Task: estimate the DFT-PBEsol result for La2ScCu [P4mm, tetragonal] (lattice parameters set to La2ScAg values).
Answer: mean distance to the nearest neighbour 3.079 Å and mean distance from the Cu site to its 4 nearest neighbours 2.801 Å

Task: estimate the DFT-PBEsol result for barium disilicide [P-3m1, trigonal] (lattice parameters set to CaSi2 values).
Answer: mean distance to the nearest neighbour 2.563 Å and mean distance from the Ba site to its 6 nearest neighbours 3.122 Å

Q: What does hybrid DFT (HSE06) give for MgCd2PbSSe3 [Pm, monoclinic] (lattice parameters set to MgCd2HgSSe3 values)?
A: The mean distance to the nearest neighbour is 2.535 Å and the mean distance from the Pb site to its 4 nearest neighbours is 2.790 Å.

Q: What does DFT (r2SCAN) give for YScAg4 [C2/m] (+1.5% biaxial strain in the (010) plane, other dimensions held)?
A: The mean distance to the nearest neighbour is 2.949 Å, the shortest distance from Y to its first shell of neighbours is 3.059 Å and the longest distance from Y to its first shell of neighbours is 3.076 Å.